Computed values

At the HSE06 level, Ag₂Cd₂Pt (space group Cm) shows a calculated band gap of 0.00 eV.